the gas-phase dissociative electron attachment e⁻ + Fe(CO)2 → Fe(CO)⁻ + CO / PBE0-D3(BJ)//ωB97X-D3(BJ) (remark: not checked against measurements) / thermochemical threshold energy at 0 K 0.60 eV
gas-phase dissociative electron attachment e⁻ + MoCpH2 → MoCpH⁻ + H / r2SCAN-D4//ωB97X-D3(BJ) (remark: not checked against measurements) / thermochemical threshold energy at 0 K 1.82 eV
the gas-phase dissociative ionization e⁻ + AlH2(vinyl) → AlH2 + C2H3⁺ + 2 e⁻ / CCSD(T)//ωB97X-D3(BJ) (remark: not checked against measurements) / thermochemical threshold energy at 0 K 12.52 eV
reaction Al(SiH3)Cl2(g) + e⁻ → Al(SiH3)Cl⁺(g) + Cl(g) + 2e⁻ / B2GP-PLYP-D3(BJ)//ωB97X-D3(BJ) (remark: not checked against measurements) / thermochemical threshold energy at 0 K 11.67 eV
gas-phase dissociative electron attachment e⁻ + GaMe2(NEtMe) → GaMe(NEtMe) + CH3⁻ / PBE0-D3(BJ)//ωB97X-D3(BJ) (remark: not checked against measurements) / thermochemical threshold energy at 0 K 3.25 eV
EI fragmentation SiCl2(OH) + e⁻ → [OH]⁺ + SiCl2 + 2e⁻ (gas phase) / CCSD(T)//ωB97X-D3(BJ) (remark: not checked against measurements) / thermochemical threshold energy at 0 K 16.47 eV
fragmentation of gaseous CH2CN into CN and CH2⁻ upon electron capture, parent molecule: cyanomethyl radical / CCSD(T)//ωB97X-D3(BJ) (remark: not checked against measurements) / thermochemical threshold energy at 0 K 5.18 eV
fragmentation of gaseous IrCl2(NH2) into IrCl2 and NH2⁻ upon electron capture / B2GP-PLYP-D3(BJ)//ωB97X-D3(BJ) (remark: not checked against measurements) / thermochemical threshold energy at 0 K 2.21 eV
the gas-phase dissociative electron attachment e⁻ + HfPhCl3 → HfPhCl2⁻ + Cl / B2GP-PLYP-D3(BJ)//ωB97X-D3(BJ) (remark: not checked against measurements) / thermochemical threshold energy at 0 K 4.36 eV
reaction SiOFBr(g) + e⁻ → SiOBr⁺(g) + F(g) + 2e⁻ / B2GP-PLYP-D3(BJ)//ωB97X-D3(BJ) (remark: not checked against measurements) / thermochemical threshold energy at 0 K 15.00 eV
the gas-phase dissociative ionization e⁻ + PH2Ph → PHPh + H⁺ + 2 e⁻ / CCSD(T)//ωB97X-D3(BJ) (remark: not checked against measurements) / thermochemical threshold energy at 0 K 16.85 eV
gas-phase ion-pair formation e⁻ + SiMe2(SMe) → SiMe(SMe)⁺ + CH3⁻ + e⁻ / B2GP-PLYP-D3(BJ)//ωB97X-D3(BJ) (remark: not checked against measurements) / thermochemical threshold energy at 0 K 10.03 eV